Calculated properties

When the scandium–hydrogen complex (Sc_Ga–H_i) in wurtzite GaN (charge +1, atom: N with 1 H at 1.03 Å, 3 Ga at 2.05 to 2.06 Å and 1 Sc at 2.15 Å, 1.0 Å from the defect) is calculated with PBEsol ΔSCF on r²SCAN geometries (remark: such values missed their lab check), the N 1s core-level binding energy shift from the defect-free crystal is 1.39 eV.
When an N atom (bonded to 2 C, and to La of the surface) of intact adsorbed pyridine on bare hexagonal La2O3(0001) (coverage 0.83 per nm²) is calculated with r²SCAN ΔSCF on r²SCAN+rVV10 geometries (remark: not checked against measurements; a little less sure, as it converged slowly), the ΔBE(N 1s) relative to N bonded to 2 C in gaseous pyridine is -0.35 eV and the final-state (screening) part of the N 1s shift (relative to N bonded to 2 C in gaseous pyridine) is -1.46 eV.
When an N atom (in C12H33N4Zr; bonded to 2 C and Zr; one of 3 alike) of reacted Zr(NEtMe)4 (turned into C12H33N4Zr (with H from the slab, on O)) on β-Si3N4 (0001) with surface densities of 6.0 nm⁻² for OH and 6.0 nm⁻² for NH (coverage 0.67 × 10¹⁴ cm⁻²) is calculated with r²SCAN ΔSCF on r²SCAN+rVV10 geometries (remark: not checked against measurements; the surface is metastable, as it has a lower form; other products may be lower), the shift in nitrogen 1s binding energy from that of nitrogen bonded to 2 C and Zr in gaseous tetrakis(ethylmethylamino)zirconium is 0.06 eV, the initial-state part of the N 1s shift (relative to N bonded to 2 C and Zr in gaseous Zr(NEtMe)4) is 0.85 eV and the final-state (screening) part of the N 1s shift (relative to N bonded to 2 C and Zr in gaseous Zr(NEtMe)4) is -0.79 eV.
We ran HSE06 ΔSCF on r²SCAN+rVV10 geometries on an N atom (bonded to 2 C and Hf, and to Al of the surface; one of 2 alike) of adsorbed HfCp(NMe2)3 (with a ligand detached from its metal) on bare AlN(10-10) (coverage 0.59 per nm²) (remark: not checked against measurements; partly dissociated, with a bond stretched by over 18%; at best metastable, as a reacted form is lower) and found that its N 1s CLS referenced to N bonded to 2 C and Hf in free CpHf(NMe2)3, average of 3 like atoms is 0.92 eV.
We ran HSE06 ΔSCF on r²SCAN+rVV10 geometries on an N atom (in C4H12N2Sb; bonded to 2 C and Sb; one of 2 alike) of the adsorbed product of the step O-H* + Sb(NMe2)3 → O-Sb(NMe2)2* + HNMe2 on (101)-oriented α-cristobalite SiO2 with a single-silanol surface concentration of 4.9 × 10¹⁴ cm⁻² (coverage 0.61 × 10¹⁴ cm⁻²) (remark: not checked against measurements; the product may have lower forms; less sure, as electrons probably drifted into a level that the hole pulls down) and found that its core-level N 1s binding-energy shift (relative to N bonded to 2 C and Sb in gaseous Sb(NMe2)3) is 0.54 eV.
When the vacancy–hydrogen complex (Va_B–H_i) in hexagonal BN (at the measured lattice, charge -2, atom: N with 1 H at 1.06 Å and 2 B at 1.40 to 1.41 Å, 1.1 Å from the defect) is calculated with HSE06 ΔSCF on r²SCAN geometries (remark: such values missed their lab check), the N 1s core-level binding energy shift from the defect-free crystal is -2.65 eV.
When an N atom (in C4H13N2OTi; bonded to 2 C and Ti) of the adsorbed product of the step O-Ti(NMe2)3* + H2O → O-Ti(NMe2)2(OH)* + HNMe2 (earlier: Ti(NMe2)4 binds at O-H and loses NMe2 as HNMe2) on Ta2O5 (amorphous, 4.7 surface OH per nm²) (coverage 0.79 × 10¹⁴ cm⁻²) is calculated with r²SCAN ΔSCF on r²SCAN+rVV10 geometries (remark: not checked against measurements; one small patch, and a learned potential made the glass; the surface is metastable, as it has a lower form; the product may have lower forms), the N 1s binding energy shift relative to N bonded to 2 C and Ti in gas-phase TDMAT is 0.03 eV, the initial-state part of the N 1s shift (relative to N bonded to 2 C and Ti in gaseous Ti(NMe2)4) is 1.01 eV and the final-state (screening) part of the N 1s shift (relative to N bonded to 2 C and Ti in gaseous Ti(NMe2)4) is -0.98 eV.
When an N atom (bonded to C and W) of intact adsorbed W(NtBu)2(NMe2)2 on bare TiSi2 (001) substrate (C54 phase) (coverage 0.64 × 10¹⁴ cm⁻²) is calculated with PBEsol ΔSCF on r²SCAN+rVV10 geometries (remark: not checked against measurements; the thin slab distorts; the surface is metastable, as it has a lower form; partly dissociated, with a bond stretched by over 18%; a bond of the surface opens), the core-level N 1s binding-energy shift (relative to N bonded to C and W in gaseous W(NtBu)2(NMe2)2, after adding the adsorbate-free surface's work function) is -1.59 eV.
When an N atom (in C16H40N4Ta, which has no bond to the surface; bonded to H, 2 C and Ta) of reacted Ta(NtBu)(NEt2)3 (turned into C16H40N4Ta (with H from the slab, with no bond to the surface)) on Ru(0001) with one fcc-bound H atom per top-layer Ru atom (coverage 0.63 × 10¹⁴ cm⁻²) is calculated with RPBE ΔSCF on r²SCAN+rVV10 geometries (remark: not checked against measurements; other products may be lower; the hole is probably overscreened in this small cell), the core-level N 1s binding-energy shift (relative to N bonded to 2 C and Ta in gaseous Ta(NtBu)(NEt2)3, after adding the adsorbate-free surface's work function) is 2.92 eV.
We ran PBEsol ΔSCF on r²SCAN+rVV10 geometries on an N atom (bonded to 2 C and Hf; accepting an H bond from N; one of 4 alike) of intact adsorbed Hf(NMe2)4 on NH2-, OH- and NH-terminated amorphous Si2N2O (1.7, 3.4 and 3.4 per nm², respectively) (coverage 0.85 × 10¹⁴ cm⁻²) (remark: not checked against measurements; one small patch, and a learned potential made the glass; the surface is metastable, as it has a lower form) and found that its N 1s CLS vs. the N site with one Hf and 2 C as bonded neighbours in gas-phase TDMAHf is -0.45 eV.
We ran r²SCAN ΔSCF on HSE06 geometries on an N atom (bonded to 2 Si at 1.62 to 1.69 Å with an angle of 117°; 2.4 Å from the defect's centre; 3.9 Å into the amorphous Si3N4 from the interface at the N face (000-1) of Al0.25Ga0.75N) at interstitial H (charge -1; 5.4 Å into the amorphous Si3N4 from the interface at the N face (000-1) of Al0.25Ga0.75N) in a stack of slab of Al0.25Ga0.75N with Si3N4-covered polar faces (remark: atoms' shifts narrowly missed their lab check; one small model of the interface; includes a wider rearrangement of the stack) and found that its N 1s BE shift vs. the same atom without the defect is -2.23 eV.
We ran PBEsol ΔSCF on HSE06 geometries on an N atom (bonded to 1 Si at 1.88 Å and 3 Ga at 1.91 to 1.97 Å; bonded to the added Si; 1.5 Å into the GaN from the interface at the Ga face (0001) of GaN) at a Ga dangling bond (backed by three N) with Si in place of the Ga (charge 0; 0.6 Å into the GaN from the interface at the Ga face (0001) of GaN) in a stack of slab of GaN with SiO2-covered polar faces (remark: atoms' shifts narrowly missed their lab check; one small model of the interface) and found that its N 1s CLS vs. the mean BE in the defect-free GaN interior is -0.24 eV, its ΔE_init(N 1s) relative to the mean binding energy inside defect-free GaN is -0.30 eV and its N 1s CLS, final-state term (zero at the mean line inside defect-free GaN) is 0.06 eV.
When an N atom (in C2H6N; bonded to 2 C, and to 2 Mo of the surface) of reacted W(NtBu)2(NMe2)2 (split into C10H24N3W (on Mo) and C2H6N (on Mo)) on Mo(110) (clean surface) (coverage 0.65 × 10¹⁴ cm⁻²) is calculated with PBEsol ΔSCF on r²SCAN+rVV10 geometries (remark: not checked against measurements; other products may be lower), the core-level N 1s binding-energy shift (relative to N bonded to 2 C and W in gaseous W(NtBu)2(NMe2)2, after adding the adsorbate-free surface's work function) is -0.07 eV.
When an N atom (in NH2; bonded to 2 H, and to 2 Ni of the surface) of the adsorbed product of the step NH3 → NH2* + H* (NH3 dissociates at a bond to H) on Ni(111) (clean surface) (coverage 1.20 × 10¹⁴ cm⁻²) is calculated with r²SCAN ΔSCF on r²SCAN+rVV10 geometries (remark: not checked against measurements; the product may have lower forms), the shift in N 1s core ionisation energy (binding energy plus adsorbate-free surface work function) relative to nitrogen attached to 3 H in NH3 gas is -2.86 eV, the N 1s binding-energy shift excluding final-state relaxation, with the pre-adsorption surface work function added (reference: N bonded to 3 H in gas-phase NH3) is 1.71 eV and the final-state (FS) term of the N 1s CLS (ref. N bound to 3 H in NH3 gas, adsorbate-free surface WF added) is -4.57 eV.
When an N atom (bonded to 2 C and Al) of intact adsorbed Al(NMe2)3 on hydroxylated m-HfO2(-111) slab with 2.3 singly coordinated and 2.3 bridge-bonded OH groups per nm² of surface (coverage 0.76 × 10¹⁴ cm⁻²) is calculated with HSE06 ΔSCF on r²SCAN+rVV10 geometries (remark: not checked against measurements), the ΔE_B(N 1s) relative to N bonded to 2 C and Al in Al(NMe2)3(g) is -1.27 eV.
We ran PBEsol ΔSCF on HSE06 geometries on an N atom (bonded to 3 Si at 1.72 to 1.79 Å; 4.8 Å from the defect's centre; 5.3 Å into the amorphous Si3N4 from the interface at the N face (000-1) of GaN) at an N vacancy (charge +1; 5.1 Å into the amorphous Si3N4 from the interface at the Ga face (0001) of GaN) in a stack of slab of GaN with Si3N4-covered polar faces (remark: atoms' shifts narrowly missed their lab check; one small model of the interface; includes a wider rearrangement of the stack; atoms move off their sites; a lower structure may be missing; includes this model's interface dipole) and found that its N 1s CLS vs. the mean BE in the defect-free GaN interior is 0.17 eV, its ΔE_init(N 1s) relative to the mean binding energy inside defect-free GaN is -0.60 eV and its N 1s CLS, final-state term (zero at the mean line inside defect-free GaN) is 0.77 eV.
When an N atom (in C4H11N2Zr; bonded to 2 C and Zr) of the adsorbed product of the step O-Zr(NMe2)3* → O-Zr(NMe2)(NMeCH2)* + HNMe2 (earlier: Zr(NMe2)4 binds at O-H and loses NMe2 as HNMe2) on OH-terminated m-ZrO2(-111) (4.5 bridging OH nm⁻²) (coverage 0.75 × 10¹⁴ cm⁻²) is calculated with r²SCAN ΔSCF on r²SCAN+rVV10 geometries (remark: not checked against measurements; the product may have lower forms), the ΔE_b(N 1s) vs. gas-phase Zr[N(CH3)2]4 (N bonded to 2 C and Zr) is -0.95 eV, the initial-state contribution to the N 1s core-level shift relative to N bonded to 2 C and Zr in gas-phase Zr(NMe2)4 is 0.13 eV and the final-state contribution to the N 1s core-level shift vs. N bonded to 2 C and Zr in gas-phase Zr(NMe2)4 is -1.08 eV.
We ran PBEsol ΔSCF on r²SCAN+rVV10 geometries on an N atom (bonded to 2 C and Zr) of intact adsorbed Zr(NMe2)4 on clean MgO(100) (coverage 0.71 × 10¹⁴ cm⁻²) (remark: not checked against measurements) and found that its ΔE_b(N 1s) vs. gas-phase Zr[N(CH3)2]4 (N bonded to 2 C and Zr) is -0.93 eV.
We ran RPBE ΔSCF on r²SCAN+rVV10 geometries on an N atom (bonded to 2 C and Ta; N-C 1.45 to 1.47 Å, N-Ta 2.06 Å) of intact adsorbed Ta(NMe2)5 on Ir(111) (clean surface) (coverage 0.98 × 10¹⁴ cm⁻²) (remark: not checked against measurements; partly dissociated, with a bond stretched by over 18%) and found that its core-level N 1s binding-energy shift (relative to N bonded to 2 C and Ta in gaseous Ta(NMe2)5, a mean over 5 such atoms, after adding the adsorbate-free surface's work function) is 0.28 eV.
When an N atom (in C8H24N4Ta; bonded to 2 C and Ta; one of 4 alike) of the adsorbed product of the step O-H* + Ta(NMe2)5 → O-Ta(NMe2)4* + HNMe2 on hydroxylated β-Ga2O3(010), with 5.8 terminal OH and 5.8 bridging OH per nm² (coverage 0.73 per nm²) is calculated with HSE06 ΔSCF on r²SCAN+rVV10 geometries (remark: not checked against measurements; the product may have lower forms), the N 1s core-level shift vs. N bonded to 2 C and Ta in gas-phase Ta(NMe2)5, averaged over 5 such atoms is -0.70 eV.
We ran PBEsol ΔSCF on r²SCAN+rVV10 geometries on an N atom (bonded to 2 C and Si, and to Cu of the surface) of intact adsorbed SiMe3(NMe2) on Cu(100) (clean surface) (coverage 0.99 × 10¹⁴ cm⁻²) (remark: not checked against measurements; the hole is probably overscreened in this small cell) and found that its core-level N 1s binding-energy shift (relative to N bonded to 2 C and Si in gaseous SiMe3(NMe2), after adding the adsorbate-free surface's work function) is 0.10 eV.
When an N atom (bonded to 2 C and Hf; one of 2 alike) of intact adsorbed HfCp(NMe2)3 on Al(111) (clean surface) (coverage 0.91 × 10¹⁴ cm⁻²) is calculated with PBEsol ΔSCF on r²SCAN+rVV10 geometries (remark: not checked against measurements; the hole is probably overscreened in this small cell; a charge-transfer final state, so the main line may lie higher), the core-level N 1s binding-energy shift (relative to N bonded to 2 C and Hf in gaseous HfCp(NMe2)3, a mean over 3 such atoms, after adding the adsorbate-free surface's work function) is 0.46 eV.
We ran PBEsol ΔSCF on HSE06 geometries on an N atom (bonded to 3 Si at 1.74 to 1.87 Å; 2.6 Å from the defect's centre; 1.9 Å into the amorphous Si4O5N2 from the interface) at a Si dangling bond (backed by three Si, a centre of the Pb family) with added OH (charge 0; 0.7 Å into the Si from the interface) in a stack of Si4O5N2 film on the Si(001) substrate (remark: atoms' shifts narrowly missed their lab check; one small model of the interface) and found that its N 1s BE shift vs. the same atom without the defect is 0.19 eV, its ΔE_B^initial(N 1s) vs. the same atom without the defect is 0.28 eV and its core-hole screening contribution to the N 1s shift with respect to the same atom in the absence of the defect is -0.09 eV.
We ran HSE06 ΔSCF on r²SCAN+rVV10 geometries on an N atom (bonded to 2 C and Al; accepting an H bond from O; one of 3 alike) of intact adsorbed Al(NMe2)3 on (0001)-oriented α-Al2O3 with its surface hydroxylated to 15.3 bridging OH per nm² (coverage 0.73 × 10¹⁴ cm⁻²) (remark: not checked against measurements) and found that its ΔE_B(N 1s) relative to N bonded to 2 C and Al in Al(NMe2)3(g) is -1.74 eV.
When an N atom (bonded to C) of gaseous acetonitrile (MeCN) (isolated molecule) is calculated with CCSD(T) with a fixed core hole on r²SCAN+rVV10 geometries, the N 1s binding energy shift relative to N bonded to 3 H in gas-phase NH3 is 0.07 eV.
We ran PBEsol ΔSCF on r²SCAN+rVV10 geometries on an N atom (bonded to 2 C and Si, and to Pt of the surface) of intact adsorbed SiMe3(NMe2) on Pt(111) (clean surface) (coverage 0.94 × 10¹⁴ cm⁻²) (remark: not checked against measurements) and found that its core-level N 1s binding-energy shift (relative to N bonded to 2 C and Si in gaseous SiMe3(NMe2), after adding the adsorbate-free surface's work function) is 0.96 eV.
We ran HSE06 ΔSCF on r²SCAN+rVV10 geometries on an N atom (in C6H18AlN3; bonded to 2 C and Al, and to Si of the surface) of reacted Al(NMe2)3 (inserted into a surface Ge-Si bond) on H/Si0.5Ge0.5(100)-(2×1) with two H per dimer, one on each atom (coverage 0.82 × 10¹⁴ cm⁻²) (remark: not checked against measurements; one random arrangement of the alloy; other products may be lower) and found that its ΔE_B(N 1s) relative to N bonded to 2 C and Al in Al(NMe2)3(g) is 1.02 eV.
We ran r²SCAN ΔSCF on an N atom (bonded to 6 Ti at 2.10 to 2.15 Å; 3.0 Å from the defect's centre; 2.2 Å into the electrode from the electrode's other outer plane) at an N vacancy (4.3 Å into the electrode from the electrode's outer plane) in a stack of metal-insulator-metal stack (amorphous Al2O3, TiN(001) electrodes, O excess of 5.2 atoms/nm²) (remark: atoms' shifts narrowly missed their lab check; one small model of the interface; the stack has a lower, rebuilt form) and found that its N 1s BE shift vs. the same atom without the defect is 0.10 eV.
When an N atom (bonded to 2 Si at 1.66 to 1.67 Å with an angle of 128°; 2.5 Å from the defect's centre; 0.3 Å into the amorphous Si3N4 from the interface) at interstitial H (charge -1; 0.8 Å into the Si from the interface) in a stack of Si3N4 film on the Si(001) substrate is calculated with r²SCAN ΔSCF on HSE06 geometries (remark: atoms' shifts narrowly missed their lab check; one small model of the interface), the N 1s BE shift vs. the same atom without the defect is -2.14 eV.
We ran PBEsol ΔSCF on HSE06 geometries on an N atom (bonded to 4 Ga at 1.93 to 1.97 Å; 3.2 Å from the defect's centre; 4.2 Å into the GaN from the interface at the Ga face (0001) of GaN) at an N vacancy (charge +1; 4.2 Å into the GaN from the interface at the Ga face (0001) of GaN) in a stack of pseudomorphic Al0.25Ga0.75N on GaN(0001) (remark: atoms' shifts narrowly missed their lab check; one small model of the interface; the alloy is an ordered stand-in) and found that its N 1s CLS vs. the mean BE in the defect-free GaN interior is 0.37 eV, its ΔE_init(N 1s) relative to the mean binding energy inside defect-free GaN is 0.49 eV and its N 1s CLS, final-state term (zero at the mean line inside defect-free GaN) is -0.12 eV.
We ran HSE06 ΔSCF on an N atom (bonded to 1 N at 1.26 Å and 2 Ga at 2.01 to 2.11 Å; 1.6 Å from the defect's centre; 4.6 Å into the GaN from the interface at the Ga face (0001) of GaN) at a Ga vacancy (charge +3; 6.1 Å into the GaN from the interface at the Ga face (0001) of GaN) in a stack of Al2O3 on (0001) GaN (remark: atoms' shifts narrowly missed their lab check; one small model of the interface; the glass has partly ordered; atoms move off their sites) and found that its N 1s BE shift vs. the same atom without the defect is 2.84 eV.
We ran r²SCAN ΔSCF on r²SCAN+rVV10 geometries on an N atom (in C2H6N; bonded to 2 C, and to Si of the surface) of reacted Ta(NMe2)5 (split into C8H24N4Ta (on Co and Si) and C2H6N (on Si)) on clean CoSi2(111) surface with Si–Co–Si trilayer termination (coverage 0.91 × 10¹⁴ cm⁻²) (remark: not checked against measurements; other products may be lower) and found that its core-level N 1s binding-energy shift (relative to N bonded to 2 C and Ta in gaseous Ta(NMe2)5, a mean over 5 such atoms, after adding the adsorbate-free surface's work function) is 0.42 eV, its initial-state part of the N 1s shift (relative to N bonded to 2 C and Ta in gaseous Ta(NMe2)5, a mean over 5 such atoms, after adding the adsorbate-free surface's work function) is 2.28 eV and its final-state (screening) part of the N 1s shift (relative to N bonded to 2 C and Ta in gaseous Ta(NMe2)5, a mean over 5 such atoms, after adding the adsorbate-free surface's work function) is -1.86 eV.